UHf₃N₄ [R3̄m] by DFT (r2SCAN) => net magnetic moment 0.26 μB per atom
Cs₂Br₃Cl₆ [C2/c] by r2SCAN+rVV10 => nearest neighbours (Br–Cl) 2.34 Å, nearest neighbours (Cs–Cl) 3.41 Å